Within HSEsol, an ultrathin sheet of ZnPbSeTe (P3m1) (1-layer slab) is found to have a calculated direct gap E$_{g}$,dir of 1.894 eV.

Silicon incorporated on the phosphorus sublattice (SiP) (site 2 of 2) in RbP$_{2}$H$_{3}$O$_{6}$ (P$\bar{1}$) (on 1 of 4 sublattice sites) was studied in DD-RSH-CAM, where its calculated electronic gap between occupied and empty levels equals 4.952 eV, its total spin magnetic moment of the cell equals 1 μ_B and its largest single-site spin moment (m$_{max}$) equals 0.133 μ_B.